a free-standing (110) film of 10 cation layers cut from rock salt (Fm-3m) MgO, 2×2 cell, with 5 H2O taken up on each face per 50 Å² cell; r2SCAN on r2SCAN+rVV10 geometries (remark: not checked against measurements); energy relative to the bulk rock salt (Fm-3m) phase and free H2O at 0 K: -102.7 meV per cation